GeIrO4 in R-3m; r2SCAN; mass per unit volume 7.75 g cm⁻³; energy relative to competing phases 299 meV atom⁻¹; E_coh 4.81 eV atom⁻¹; Fermi-level density of states 0.39 per eV per atom
Ba2SnMo2N4 in P1; r2SCAN; mass per unit volume 5.65 g cm⁻³; energy relative to competing phases 112 meV atom⁻¹; E_coh 4.91 eV atom⁻¹; Fermi-level density of states 0.37 per eV per atom